Simulation summary

LAK on r²SCAN geometries predicts that an O atom (bonded to 1 In, 1 Ga and 1 Zn; 3.11 Å from the defect) at an O vacancy holding one H (charge +1; as H on metal; the missing O was bonded to 3 In and 1 Zn; nearest metals Zn at 1.8 Å, In at 2.2 Å, In at 2.3 Å, In at 2.5 Å and Zn at 3.0 Å) in amorphous InGaZnO4 (remark: such values missed their lab check; a learned potential made the glass) has a NQCC C_Q for ¹⁷O of 3.76 MHz.